Computed values

crystal, symmetry, case, functional, remark, result
MnMoP2, P63/mmc, -, PBEsol, -, electronic density of states near the Fermi level (within about 0.2 eV) 0.492 states/eV per atom; DOS spin polarization near E_F -16.29 %; arithmetic mean of the Voigt and Reuss shear moduli 131.7 GPa; VRH-averaged elastic modulus E 325.6 GPa; stiffness matrix element C11 316.2 GPa; stiffness matrix element C12 114.7 GPa
Zn4S3Te, R3m, "Cl substituting for Te (site 2 of 2), 1 in 6", r2SCAN, -, unit-cell edge length a 3.936 angstrom; lattice parameter c 78.00 angstrom; average distance from the impurity site to the 4 nearest atoms 2.745 angstrom; volume change per atom 0.587 %
Cs2Hg2SnTe4, "C2/m, monoclinic", "(1 0 0) surface plane, t_film = 8.1 Å", SevenNet-0 (machine-learned potential), -, surface energy σ 0.12 J/m^2
ordered Ta0.875Nb0.125, "I4/mmm, tetragonal", "(1 0 0) surface plane, t_film = 9.3 Å", HSE06, -, workfunction 4.99 eV
CsLiCd3O4, Cm, -, MACE-MPA-0 (machine-learned potential), -, "arithmetic mean of the Voigt and Reuss shear moduli 23.65 GPa; VRH-averaged elastic modulus E 62.53 GPa; Voigt-Reuss-Hill Poisson ratio ν_VRH 0.322; speed of sound (longitudinal, polycrystalline) 3.910 km/s; isotropic aggregate V_S 2.004 km/s; θ_D^el 260.2 K"
GaLa3Zn2, "Cmmm, orthorhombic", -, PBEsol, without LO-TO splitting, maximum zone-center phonon frequency (no LO-TO splitting) 149 cm-1
TaPd, P4/nmm, "Cd substituting for Ta, 1 in 16", PBEsol, -, electronic density of states near the Fermi level (within about 0.4 eV) 0.511 states/eV per atom
SrY2Ni4Ga2, C2/m, "(110) surface, 7.6 Å film", PET-OMat-S (machine-learned potential), -, surface energy σ 1.22 J/m^2
Rh, Fm-3m, "Ru substituting for Rh, 1 in 27", r²SCAN+rVV10, -, electronic density of states near the Fermi level (within about 0.4 eV) 1.276 states/eV per atom
MgMoO4Sc, "Imma, orthorhombic", "molybdenum-site tantalum, with 25% tantalum", r²SCAN+D3(BJ)-ATM, -, electronic density of states near the Fermi level (within about 0.4 eV) 0.352 states/eV per atom
Cl17FRe6, "Cm, monoclinic", -, GW (G0W0@r²SCAN), -, calculated largest eigenvalue gap in the neighborhood of the Fermi level 2.305 eV; calculated energy separation between the highest filled and lowest empty states 2.305 eV
Al7La6, "R-3m, rhombohedral", "(10-11) surface plane, t_film = 14.9 Å", r²SCAN+rVV10, -, electronic density of states near the Fermi level (within about 0.2 eV) 0.796 states/eV per atom
aluminum orthoniobate (AlNbO4), "I41md, tetragonal", "(1 0 0) surface plane, t_film = 9.7 Å", HSE06, -, calculated direct band gap 3.445 eV
Se10Sn4Ti, "P-3m1, trigonal", -, rVV10, -, bulk modulus B 35 GPa
GdSbSc, "P4/nmm, tetragonal", "(1 0 0) surface plane, t_film = 8.6 Å", PBEsol, -, net spin moment 2.51 Bohr magnetons per atom
LaMgNO, "Pca21, orthorhombic", "(1 0 0) surface plane, t_film = 11.4 Å", PBEsol, -, electron affinity χ 1.99 eV